| Formula | Case | Theory | Remark | Result |
|---|---|---|---|---|
| OH-covered wurtzite CoO(0001) (5.7 bridging OH/nm²) as a model for the native oxide on Co | reaction EtOH → OEt* + H* (by O-H scission; EtOH = ethanol), 1.40 nm² cell | HSE06-D3(BJ)//r2SCAN+rVV10 | not checked against measurements | reaction energy (from the separated reactants to the adsorbed products) -1.27 eV |
| dissociation of Ta(NH)Cl* into Ta(NH)* and Cl* on N-terminated ε-TaN(10-11) | - | optB88-vdW//rev-vdW-DF2 | this method puts whole depositions too far uphill | reaction energy (each species adsorbed separately) 0.22 eV |